Computed values

PBE0-D4//rev-vdW-DF2 gives Sc(C17H29)(C8H8)(s) (molecular crystal, space group P21/c, 4 formula units per primitive cell, hypothetical packing copied from the Y analogue) (remark: the same calculation in rev-vdW-DF2 missed its lab check on differences between like compounds) a static sublimation energy (no vibrations) of 105.9 kJ/mol, a sublimation enthalpy at 298 K (estimated as the static energy minus 2RT) of 101.0 kJ/mol and a D4 dispersion part of the static sublimation energy of 130.6 kJ/mol.
r²SCAN gives Co at the Zr position (Co(Zr)) in tetragonal ZrO2 a unpaired electrons (charge +4) of 3, a unpaired electrons (charge +3) of 2, a unpaired electrons (charge 0) of 5, a unpaired electrons (charge -1) of 4 and a unpaired electrons (charge -2) of 3.
HSE06 ΔSCF on r2SCAN+rVV10 geometries gives a C atom (in C2H6Al; bonded to 3 H and Al; one of 2 alike) of the adsorbed product of the step O-H* + AlMe3 → O-AlMe2* + CH4 on amorphous SiO2 after drying, with 1.4 free OH/nm² and exposed, strained Si centers (coverage 0.69 per nm²) (remark: its lab check passed, but had no case like this; one small patch, and a learned potential made the glass; the surface is metastable, as it has a lower form; the product may have lower forms) a core-level C 1s binding energy (from the vacuum level of the adsorbate-free surface, calibrated to one measured line) of 288.70 eV.
ωB97X-D3(BJ) predicts that the gas-phase insertion pathway from ReCl5 + SiCl2 to Re(SiCl3)Cl4 (remark: an atom bridges the metal and another atom in the product) has a Re-Cl distance (broken bond, in the product) of 3.89 Å, a Re-Cl Mayer bond order (broken bond, in the product) of 0.03, a Re-Si distance (new bond in the product) of 2.43 Å, a Re-Si Mayer bond order (new bond in the product) of 0.90, a Si-Cl distance (new bond in the product) of 2.01 Å and a Si-Cl Mayer bond order (new bond in the product) of 1.29.
HSE gives a defect pair of P at the Ge position and a Ge vacancy defect (P(Ge)–Vac(Ge)) in zinc blende SiGe (an ordered alloy, net spin 1 μB at charge 0 and 0 μB at charge -1) (remark: the same atoms are lower as another defect; it has rearranged away from the named sites; one vibration describes it poorly; such values missed their lab check) a Huang Rhys factor (charge 0, from the geometry of charge -1) of 23, an effective phonon energy (charge 0, along the 0/-1 configuration coordinate) of 12 meV, a Huang Rhys factor (charge -1, from the geometry of charge 0) of 18, an effective phonon energy (charge -1, along the 0/-1 configuration coordinate) of 12 meV and an emission width at 0 K (electron capture at charge 0) of 0.05 eV.
r2SCAN on HSE06 geometries predicts that a defect pair of S at the O position and Sn at the Hf position (S(O)–Sn(Hf)) in m-HfO2 (charge -1, spin 1/2, on the O site with 3 Hf at a mean 2.08 Å, about C1 symmetry, nucleus: O with 3 Hf at 2.11 to 2.19 Å, 2.46 Å from the atom with the most spin) (remark: this charge is never the stable one) has a quadrupole coupling eQVzz/h of ¹⁷O of -0.71 MHz and a net spin on the atom (in its Voronoi cell) of 0.042 electrons.
DFT-LDA gives wurtzite ZnO with Be on 25% of the cation sites ((0001) film at +2% biaxial strain, one quasi-random Zn36Be12O48 cell, lowest unconstrained path found for polarization reversal in 48 formula units) (remark: not checked against measurements) a switching barrier of 49.7 meV per formula unit.
LAK on r2SCAN geometries gives an O atom (bonded to 2 In and 1 Ga; 3.60 Å from the defect) at an O vacancy (charge +2; the missing O was bonded to 3 In and 1 Ga; nearest metals In at 2.1 Å, In at 2.2 Å, In at 2.6 Å, Ga at 2.6 Å and In at 3.6 Å) in amorphous ternary oxide containing indium and gallium in a mole ratio of 3 to 1 (remark: such values missed their lab check; a learned potential made the glass) a quadrupole coupling C_Q of ¹⁷O of 3.61 MHz.
HSE06 on r2SCAN geometries gives an In atom (bonded to 6 O; 3.70 Å from the defect) at interstitial H (charge +1; as a hydroxyl; nearest metals Ga at 2.4 Å, Ga at 2.7 Å, Ga at 2.7 Å, Ga at 3.4 Å and In at 3.5 Å) in In-Ga-Zn oxide (amorphous, 2:3:1 metal atomic ratio) (remark: such values missed their lab check, which had only other elements; a learned potential made the glass) a quadrupole coupling C_Q of ¹¹⁵In of 178 MHz.
r2SCAN+rVV10 gives the H interstitial near the amorphous HfO2/monolayer WS2 interface (0.4 Å into the monolayer WS2 from interface 1, bonded to 1 O at charge +1, bonded to 1 Hf at charge -1) (remark: one site in one model; its depth differs with its charge; the same calculation in HSE06 missed its lab check) an effective correlation energy U (charge 0) of -3.27 eV.
HSE gives a defect pair of B at the C position and Cl at the C position (B(C)–Cl(C)) in 4H-SiC (in its lowest form at each charge) (remark: not checked against measurements) a transition level above valence band (+2/+1) of 2.12 eV, a pressure coefficient of the transition level's height above the valence band (+2/+1) of 6 meV/GPa and a pressure coefficient of the transition level's depth below the conduction band (+2/+1) of -3 meV/GPa.
r2SCAN+rVV10 gives the etch step (*Ge)3GeH + F(g) → (*Ge)3Ge• + HF(g) (F• taking H) on Ge(111) surface with each topmost Ge atom bonded to one H atom (1.25 nm² cell) (remark: not checked against measurements) a reaction energy (from the separated reactants to the separated products) of -2.82 eV.